When orthorhombic LiBePO4 (lithium beryllium phosphate) [Pna21] is calculated with r²SCAN+rVV10, the heat of formation is -2.73 eV atom⁻¹.

When tetragonal ThZn2Al2 [I4/mmm] is calculated with r²SCAN, the room-temperature resistivity is 21.4 μΩ-cm.

When rhombohedral AgScSe2 [R-3m] (temperature: 600, bands: hse06, carriers: electrons, doping: 19) is calculated with AMSET without the carriers' screening of phonons (r²SCAN's bands fitted to HSE06's, with spin-orbit coupling), the electron mobility at 600 K (AMSET) is 4 cm2/V·s, the μ_e (AMSET, 600 K, second-best axis) is 6 cm2/V·s, the POP share of the total electron scattering rate at 600 K (pure crystal) is 96 %, the electron POP scattering rate at 600 K (undoped crystal) is 331.6 per ps, the AMSET carrier mobility at an n-type doping level of 10¹⁹ cm⁻³ and T = 600 K is 4 cm2/V·s and the electrical conductivity at an electron concentration of 10¹⁹ cm⁻³ and 600 K (AMSET) is 7.00 S/cm.

We ran anisotropic Eliashberg theory in PBEsol on cubic PtCu3Be4 [Im-3m] and found that its superconducting transition temperature from anisotropic Eliashberg theory is 2.8 K.

We ran r²SCAN+rVV10 on hexagonal Sr3Cu2Si4 [P-62m] and found that its principal EFG component V_zz at Cu is 6.62 10²¹ V/m², its Cu quadrupolar asymmetry parameter η_Q is 0.00, its zero-field ⁶³Cu NQR line frequency is 17.60 MHz and its C_Q(⁶³Cu) is 35.21 MHz.

When InAl3P4 [R3m] (start: r²SCAN) is calculated with G0W0 from r²SCAN, the smallest direct quasiparticle gap from G0W0 on top of r2SCAN is 3.10 eV and the ΔE_g (direct minus fundamental, G0W0 from r²SCAN) is 1.02 eV.

When trigonal InSeCl (indium selenochloride) [P3m1] is calculated with r²SCAN+rVV10, the hole effective mass in the heaviest direction is 2.35 mₑ, the energy separation between the highest and second-highest valence bands at the VBM k-point is 0.00 eV, the minimum CB to CB+1 separation ΔE_min around the CBM is 3.48 eV, the minimum energy spacing between the highest and second-highest valence bands near the band edge is 0.00 eV and the average in-plane electron effective mass is 0.19 mₑ.

When orthorhombic Ru2Rh [Cmcm] is calculated with GGA-PBE, the heat of formation is 0.00 eV atom⁻¹.

When tetragonal UO2(SO4) (uranyl sulphate) [P42/m] is calculated with r²SCAN, the mass density is 4.78 g/cc and the ΔE vs. competing phases is 34 meV/atom. Experimentally, UO2(SO4) (phase not stated) has a density of 5.24 g/cm³.

We ran r²SCAN on tetragonal PbY2O2 [I4/mmm] and found that its cell volume per atom is 20.6 Å^3/atom.

When trigonal LaGeSbO6 [P312] (temperature: 300, grain: 20) is calculated with Boltzmann equation in r²SCAN, the average lattice thermal conductivity at 300 K from the Boltzmann transport equation with r2SCAN is 8.85 W/(m K), the minimum principal component of κ_ph(300 K) from the BTE at the r²SCAN level is 7.21 W/(m K), the ratio of largest to smallest principal lattice thermal conductivity at 300 K from the phonon Boltzmann equation at the r²SCAN level is 1.34, the r2SCAN Boltzmann-equation mean phonon linewidth relative to frequency at 300 K is 1.2 %, the ratio of coherence conductivity κ_c to total lattice thermal conductivity κ_L at 300 K (BTE with the r2SCAN functional) is 3 % and the r2SCAN κ_ph at 300 K for a crystallite size of 20 nm is 3.9 W/(m K).

We ran r²SCAN+rVV10 on orthorhombic LaAsSe [Pnma] and found that its density of states at the Fermi level is 0.007 per eV per atom.